[r2SCAN on HSE06 geometries] monoclinic O₂Zr, point defect Oᵢ, charge -1, spin 1/2, about C1 symmetry, nucleus: O with 1 O at 2.04 Å and 3 Zr at 2.10 to 2.21 Å, 2.04 Å from the atom with the most spin (remark: this charge is never the stable one; in a test radical the isotropic part was over 25% off the all-electron value): isotropic ¹⁷O hyperfine coupling a = -70.6 MHz, axial ¹⁷O hyperfine coupling b (A∥ = a + 2b) = -64.0 MHz
[DFT-HSE06] monoclinic HfO₂ in No. 14, point defect Ti_Hf, charge -1, spin 1/2, about C1 symmetry, nucleus: O with 2 Hf at 2.02 to 2.04 Å and 1 Ti at 2.06 Å, 2.06 Å from the atom with the most spin: isotropic ¹⁷O hyperfine coupling a = 2.88 MHz, axial ¹⁷O hyperfine coupling b (A∥ = a + 2b) = -1.06 MHz, quadrupole coupling eQVzz/h of ¹⁷O = 0.66 MHz, field-gradient asymmetry η = 0.79, net spin on the atom (in its Voronoi cell) = 0.000 electrons, net p spin on the atom (in its PAW sphere) = -0.006 electrons
[DD-PBE0 on HSE06 geometries] 4H-CSi, P_Si-Oᵢ complex, 4H polytype, charge 0, spin 1/2, on the hexagonal site of Si, about Cs symmetry, nucleus: O with 1 C at 1.41 Å and 1 P at 1.59 Å, part of the defect, 1.59 Å from the atom with the most spin (remark: this charge is never the stable one): isotropic ¹⁷O hyperfine coupling a = -66.5 MHz, axial ¹⁷O hyperfine coupling b (A∥ = a + 2b) = -1.41 MHz, quadrupole coupling eQVzz/h of ¹⁷O = -9.64 MHz, net spin on the atom (in its Voronoi cell) = 0.017 electrons
[PBEsol on HSE06 geometries] rock salt MgO, point defect V_Mg, charge -1, spin 1/2, about C4v symmetry, nucleus: O with 6 Mg at 2.08 to 2.15 Å, 2.93 Å from the atom with the most spin, mean of 4 alike (remark: HSE06, which gave the structure, may spread the hole too far): isotropic ¹⁷O hyperfine coupling a = -1.09 MHz, axial ¹⁷O hyperfine coupling b (A∥ = a + 2b) = -5.56 MHz, quadrupole coupling eQVzz/h of ¹⁷O = -0.64 MHz, net spin on the atom (in its Voronoi cell) = 0.034 electrons
[DD-PBE0 on HSE06 geometries] alpha-quartz O₂Si in No. 154, As_Si-P_Si complex, charge -1, spin 1/2, about C1 symmetry, nucleus: O with 2 Si at 1.61 to 1.64 Å, 3.19 Å from the atom with the most spin (remark: this charge is never the stable one): isotropic ¹⁷O hyperfine coupling a = -9.44 MHz, axial ¹⁷O hyperfine coupling b (A∥ = a + 2b) = -3.51 MHz, quadrupole coupling eQVzz/h of ¹⁷O = -5.51 MHz, net spin on the atom (in its Voronoi cell) = 0.037 electrons
[DFT-HSE06] rutile (O₂Ti), point defect Cu_Ti, charge -1, spin 1, about D2h symmetry, nucleus: O with 3 Ti at 1.95 to 1.99 Å, 4.51 Å from the atom with the most spin, mean of 2 alike: isotropic ¹⁷O hyperfine coupling a = -1.12 MHz, axial ¹⁷O hyperfine coupling b (A∥ = a + 2b) = -0.51 MHz, quadrupole coupling eQVzz/h of ¹⁷O = 1.80 MHz, field-gradient asymmetry η = 0.88, net spin on the atom (in its Voronoi cell) = 0.005 electrons, net p spin on the atom (in its PAW sphere) = 0.003 electrons
[PBEsol on HSE06 geometries] bixbyite In₂O₃, Si_In-Oᵢ complex, charge 0, spin 1/2, on the In site with 6 O at a mean 2.19 Å, about C1 symmetry, nucleus: O with 1 Si at 1.68 Å and 3 In at 2.15 to 2.36 Å, 4.56 Å from the atom with the most spin (remark: this charge is never the stable one): isotropic ¹⁷O hyperfine coupling a = -10.3 MHz, axial ¹⁷O hyperfine coupling b (A∥ = a + 2b) = -5.78 MHz, quadrupole coupling eQVzz/h of ¹⁷O = -2.02 MHz, net spin on the atom (in its Voronoi cell) = 0.034 electrons
[r2SCAN on HSE06 geometries] sapphire (Al₂O₃), Oᵢ-Oᵢ complex, charge +2, spin 1, about C1 symmetry, nucleus: O with 1 O at 1.31 Å and 1 Al at 1.79 Å, part of the defect, 3.4 Å from the atom with the most spin (remark: in a test radical the isotropic part was over 25% off the all-electron value): isotropic ¹⁷O hyperfine coupling a = -33.4 MHz, axial ¹⁷O hyperfine coupling b (A∥ = a + 2b) = -45.0 MHz
[PBEsol on HSE06 geometries] InGaZnO4 in P2/m, Sn on Ga's site next to a vacancy of Ga, Ga and Zn ordered in rows, charge -1, spin 1/2, about C1 symmetry, nucleus: O with 3 In at 2.09 to 2.11 Å, 3.17 Å from the atom with the most spin (remark: this charge is never the stable one): isotropic ¹⁷O hyperfine coupling a = -5.91 MHz, axial ¹⁷O hyperfine coupling b (A∥ = a + 2b) = -10.6 MHz, quadrupole coupling eQVzz/h of ¹⁷O = 2.30 MHz, net spin on the atom (in its Voronoi cell) = 0.071 electrons
[r2SCAN on HSE06 geometries] zincite (OZn), N_O-Hᵢ complex, charge +1, spin 1/2, about Cs symmetry, nucleus: O with 4 Zn at 1.91 to 2.00 Å, 3.23 Å from the atom with the most spin, mean of 2 alike (remark: in a test radical the isotropic part was over 25% off the all-electron value): isotropic ¹⁷O hyperfine coupling a = -3.38 MHz, axial ¹⁷O hyperfine coupling b (A∥ = a + 2b) = -5.01 MHz
[DFT-HSE06] HfZrO4 in Pc, vacancy of O next to a vacancy of O, polar orthorhombic phase, Hf and Zr in alternate (001) planes, charge +1, spin 1/2, on the O site with 1 Hf and 2 Zr at a mean 2.11 Å and the O site with 2 Hf and 2 Zr at a mean 2.19 Å, about C1 symmetry, nucleus: O with 2 Zr at 2.06 to 2.13 Å and 1 Hf at 2.15 Å, 2.13 Å from the atom with the most spin: isotropic ¹⁷O hyperfine coupling a = -7.56 MHz, axial ¹⁷O hyperfine coupling b (A∥ = a + 2b) = -2.87 MHz, quadrupole coupling eQVzz/h of ¹⁷O = 0.91 MHz, field-gradient asymmetry η = 0.77, net spin on the atom (in its Voronoi cell) = 0.042 electrons, net s spin on the atom (in its PAW sphere) = 0.001 electrons
[r2SCAN on HSE06 geometries] HfSiO4 in I41/amd, vacancy of Hf, charge +1, spin 1/2, about C1 symmetry, nucleus: O with 1 Si at 1.70 Å and 1 Hf at 2.34 Å, with the most spin (remark: the state is in doubt; in a test radical the isotropic part was over 25% off the all-electron value): isotropic ¹⁷O hyperfine coupling a = -89.7 MHz, axial ¹⁷O hyperfine coupling b (A∥ = a + 2b) = -120 MHz
[DFT-HSE06] tetragonal O₃SrTi in No. 140, point defect Mg_Ti, charge -1, spin 1/2, about C1 symmetry, nucleus: O with 1 Ti at 1.82 Å, 1 Mg at 2.03 Å and 3 Sr at 2.61 to 2.83 Å, 2.94 Å from the atom with the most spin (remark: this charge is never the stable one; some of the distortion may be the host's own): isotropic ¹⁷O hyperfine coupling a = -4.61 MHz, axial ¹⁷O hyperfine coupling b (A∥ = a + 2b) = -4.31 MHz, quadrupole coupling eQVzz/h of ¹⁷O = -0.70 MHz, field-gradient asymmetry η = 0.24, net spin on the atom (in its Voronoi cell) = 0.024 electrons, net s spin on the atom (in its PAW sphere) = 0.001 electrons